At the LC-ωPBE-D3(BJ)/SMD//B3LYP-D4 with no outer waters level, the binding of neutral H2O2 to [Zr(OH)4(H2O)2] in water yielding [Zr(O2)(OH)2(H2O)2] and 2 H2O (ligand, in any protonation state: peroxide) (remark: not checked against measurements, and ωB97M-V/SMD's mean absolute error on binding constants is 8.1 log units) shows a log Keq at 25 °C of 1.9.
At the rev-vdW-DF2//r²SCAN+rVV10 level, H2 adsorbed on a full inhibitor layer of butylphosphonic acid (bound by BuPO3H2 + OH* → PC4H10O3* + H2O; 0.7 per nm²) on methylated a-SiO2 representing SiOCH, with surface densities of 2.8 nm⁻² for Si-CH3 and 1.4 nm⁻² for OH (simulation cell cross-section 1.45 nm²) (remark: r2SCAN+rVV10 missed its lab check on layers' densities and losses; one patch of a glass that a learned potential made; the slab may have a lower form) shows an E_ads of the molecule (negative = bound) of -0.09 eV.